Formula  Symmetry  Case  Theory  Result
YAl3N4  #8  Cr substituting for Y, alloy with an ordered atomic arrangement  DFT-r2SCAN  local magnetic moment on the Cr atom in charge state +1, within its PAW sphere 1.81 μB; local magnetic moment on the Cr atom in charge state 0, within its PAW sphere 2.48 μB; local magnetic moment on the Cr atom in charge state -1, within its PAW sphere 2.97 μB
3C-SiC  #216  Cr substituting for C  DFT-r2SCAN  local magnetic moment on the Cr atom in charge state +1, within its PAW sphere 2.03 μB; local magnetic moment on the Cr atom in charge state 0, within its PAW sphere 1.56 μB